When the polar o-phase of ZrO2 (space group Pca2_1) doped with V at 12.5% of cation sites and charge-balanced by vacancies on 3.12% of cation sites (σ = 0, Zr27V4O64 SQS (one configuration), homogeneous P reversal through P4_2/nmc) is calculated with HSE06 on r²SCAN+rVV10 geometries (remark: not checked against measurements; the tetragonal structure is distorted), the ferroelectric switching energy barrier is 78.2 meV per formula unit.

When Y-doped polar orthorhombic HfO2 (Pca2₁) with Y on 6.25% of cation sites and charge-compensating vacancies on 1.56% of O sites (no applied stress, one quasirandom Hf30Y2O63 supercell, single-domain homogeneous reversal, Pbcm-mediated, O crossing from one side of the cation planes to the other) is calculated with HSE06 on r²SCAN+rVV10 geometries (remark: not checked against measurements), the ferroelectric switching energy barrier is 193.0 meV per formula unit.

When polar orthorhombic (Pca21) HfO2 ((101) film, εxx = εyy = -3%, lowest unconstrained switching pathway found, 32 f.u. switched) is calculated with PBEsol (remark: not checked against measurements; the path passes a structure below both polar states; the saddle is unconfirmed; its saddle is one of uniform reversal), the ferroelectric switching energy barrier is 28.3 meV per formula unit.

We ran PBEsol on Gd-doped wurtzite GaN with Gd on 16.7% of cation sites ((0001)-oriented film at -1% epitaxial strain, biaxial, one Ga40Gd8N48 special quasirandom structure, uniform switching through the hexagonal layered (h-BN-type) phase) (remark: not checked against measurements) and found that its ferroelectric switching energy barrier is 473.2 meV per formula unit and its E_reversed − E_initial (dopants fixed in place) is 4.6 meV per formula unit.

We ran r²SCAN+rVV10 on Sc-doped polar orthorhombic Hf0.5Zr0.5O2 (Pca2₁) with Sc on 6.25% of cation sites and charge-compensating vacancies on 1.56% of O sites ((111)-oriented film at +3% epitaxial strain, biaxial, one Hf15Zr15Sc2O63 special quasirandom structure, uniform switching through the Pbcm phase, oxygen ions passing through the cation planes) (remark: not checked against measurements) and found that its ferroelectric switching energy barrier is 168.6 meV per formula unit, its E_reversed − E_initial (dopants fixed in place) is -5.9 meV per formula unit, its Ps along c (ΔP/2) is 74.0 μC/cm2 and its spontaneous polarization in the film thickness direction is 41.5 μC/cm2.

We ran HSE06 on r²SCAN+rVV10 geometries on Y-doped polar orthorhombic Hf0.5Zr0.5O2 (Pca2₁) with Y on 6.25% of cation sites and charge-compensating vacancies on 1.56% of O sites ((111) film, -2% biaxial strain, Hf15Zr15Y2O63 SQS cell, homogeneous polarization switching via the tetragonal phase) (remark: not checked against measurements) and found that its ferroelectric switching energy barrier is 38.7 meV per formula unit.

When wurtzite Al0.67Sc0.33N doped with Si (12.5% of cation sites), charge-compensated by cation vacancies (4.17% of cation sites) (zero external stress, single Al24Sc16Si6N48 SQS cell, concerted ferroelectric switching via layered hexagonal geometry) is calculated with LDA (remark: not checked against measurements), the ferroelectric switching energy barrier is 79.1 meV per formula unit, the E_reversed − E_initial (dopants fixed in place) is -4.0 meV per formula unit and the Ps along c (ΔP/2) is 108.6 μC/cm2.

When wurtzite AlN doped with Ge (6.25% of cation sites), charge-compensated by cation vacancies (2.08% of cation sites) (stress-free, single Al44Ge3N48 special quasirandom structure, lowest-barrier path found without constraints for polarization reversal in 48 formula units) is calculated with LDA (remark: not checked against measurements), the ferroelectric switching energy barrier is 81.8 meV per formula unit.

We ran LDA on polar orthorhombic (Pca21) ZrO2 with La on 3.12% of the cation sites, Gd on 3.12% of the cation sites and compensating vacancies on 1.56% of the O sites (stress-free, one quasi-random Zr30LaGdO63 cell, lowest unconstrained path found for polarization reversal in 32 formula units) (remark: not checked against measurements) and found that its ferroelectric switching energy barrier is 27.2 meV per formula unit.

When Al-doped wurtzite Ga0.75Sc0.25N with Al on 33.3% of cation sites (zero external stress, single Ga20Al16Sc12N48 SQS cell, concerted ferroelectric switching via layered hexagonal geometry) is calculated with HSE06 on r²SCAN+rVV10 geometries (remark: not checked against measurements), the ferroelectric switching energy barrier is 213.4 meV per formula unit.

When polar o-ZrO2 with 18.8% of the cations replaced by Sn (stress-free, single Zr26Sn6O64 special quasirandom structure, lowest-barrier path found without constraints for polarization reversal in 32 formula units) is calculated with HSE06 on r²SCAN+rVV10 geometries (remark: not checked against measurements), the ferroelectric switching energy barrier is 23.1 meV per formula unit.

We ran r²SCAN+rVV10 on Lu-doped wurtzite Ga0.75Sc0.25N with Lu on 2.08% of cation sites (stress-free, single Ga35Sc12LuN48 special quasirandom structure, lowest-barrier path found without constraints for polarization reversal in 48 formula units) (remark: not checked against measurements) and found that its ferroelectric switching energy barrier is 90.7 meV per formula unit.

We ran HSE06 on r²SCAN+rVV10 geometries on La-doped polar orthorhombic (Pca2_1) ZrO2 with La on 6.25% of cation sites, compensating vacancies on 1.56% and uncompensated vacancies on 1.56% of the O sites (no applied stress, one quasirandom Zr30La2O62 supercell, single-domain homogeneous reversal, Pbcm-mediated, O crossing from one side of the cation planes to the other) (remark: not checked against measurements; an electronic state is unsure; a structure wasn't relaxed in its final electronic state; sensitive to the k-mesh or electronic state) and found that its ferroelectric switching energy barrier is 135.3 meV per formula unit.

We ran HSE06 on r²SCAN+rVV10 geometries on polar orthorhombic (Pca21) Hf0.5Zr0.5O2 with Y on 12.5% of the cation sites and Ta on 12.5% of the cation sites (stress-free, one quasi-random Hf12Zr12Y4Ta4O64 cell, uniform polarization reversal through the tetragonal structure) (remark: not checked against measurements) and found that its ferroelectric switching energy barrier is 38.4 meV per formula unit.

We ran r2SCAN on wurtzite ZnO with Mg on 50% of the cation sites, with the dopants filling adjacent basal planes in turn (stress-free, Zn24Mg24O48 cell, lowest unconstrained path found for polarization reversal in 48 formula units) (remark: not checked against measurements; its saddle is one of uniform reversal) and found that its ferroelectric switching energy barrier is 39.2 meV per formula unit.

When polar orthorhombic (Pca21) HfO2 with Sc on 12.5% of the cation sites and F on 6.25% of the anion sites (stress-free, one quasi-random Hf28Sc4O60F4 cell, lowest unconstrained path found for polarization reversal in 32 formula units) is calculated with PBEsol (remark: not checked against measurements), the ferroelectric switching energy barrier is 48.0 meV per formula unit.

We ran LDA on Lu-doped polar orthorhombic ZrO2 (Pca2₁) with Lu on 6.25% of cation sites and charge-compensating vacancies on 1.56% of O sites (zero stress, single Zr30Lu2O63 SQS cell, homogeneous polarization switching with polar and spacer layers interchanged) (remark: not checked against measurements) and found that its ferroelectric switching energy barrier is 30.8 meV per formula unit, its E_reversed − E_initial (dopants fixed in place) is 15.2 meV per formula unit and its Ps along c (ΔP/2) is 50.8 μC/cm2.

When wurtzite ZnO with Mg on 66.7% of the cation sites ((0001) film at 0% biaxial strain, one quasi-random Mg32Zn16O48 cell, lowest unconstrained path found for polarization reversal in 48 formula units) is calculated with r2SCAN (remark: not checked against measurements), the ferroelectric switching energy barrier is 55.9 meV per formula unit.

When aluminum- and titanium-doped Pca2_1 HfO2 with the two dopants on 6.25% and 3.12% of the cation sites respectively and 1.56% of the O sites vacant for charge compensation (stress-free, single Hf29Al2TiO63 special quasirandom structure, lowest-barrier path found without constraints for polarization reversal in 32 formula units) is calculated with LDA (remark: not checked against measurements; the saddle is unconfirmed), the ferroelectric switching energy barrier is 35.9 meV per formula unit.

We ran PBEsol on polar o-ZrO2 with 9.38% of the cations replaced by Ti (zero stress, single Zr29Ti3O64 SQS cell, homogeneous polarization switching with polar and spacer layers interchanged) (remark: not checked against measurements; another path to the same state is lower) and found that its ferroelectric switching energy barrier is 72.7 meV per formula unit.

We ran LDA on wurtzite GaN with Sc on 16.7% of the cation sites (stress-free, one quasi-random Ga40Sc8N48 cell, uniform polarization reversal through the layered hexagonal structure) (remark: not checked against measurements) and found that its ferroelectric switching energy barrier is 323.5 meV per formula unit and its E_reversed − E_initial (dopants fixed in place) is 0.3 meV per formula unit.

We ran PBEsol on La-doped wurtzite Al0.75Sc0.25N with La on 8.33% of cation sites ((0001)-oriented film at -1% epitaxial strain, biaxial, one Al32Sc12La4N48 special quasirandom structure, uniform switching through the hexagonal layered (h-BN-type) phase) (remark: not checked against measurements) and found that its ferroelectric switching energy barrier is 362.3 meV per formula unit, its E_reversed − E_initial (dopants fixed in place) is 19.4 meV per formula unit and its Ps along c (ΔP/2) is 114.9 μC/cm2.

We ran r2SCAN on wurtzite-phase ZnO ((0001) film, εxx = εyy = +1%, lowest unconstrained switching pathway found, 48 f.u. switched) (remark: not checked against measurements) and found that its ferroelectric switching energy barrier is 58.9 meV per formula unit.

We ran r²SCAN+rVV10 on polar orthorhombic (Pca21) Hf0.5Zr0.5O2 with Gd on 6.25% of the cation sites, Ga on 6.25% of the cation sites and compensating vacancies on 3.12% of the O sites (stress-free, one quasi-random Hf14Zr14Gd2Ga2O62 cell, uniform polarization reversal with oxygen crossing the cation planes, through Pbcm) (remark: not checked against measurements; includes an atom's hop to another site) and found that its ferroelectric switching energy barrier is 152.4 meV per formula unit, its E_reversed − E_initial (dopants fixed in place) is 5.6 meV per formula unit and its Ps along c (ΔP/2) is 71.0 μC/cm2.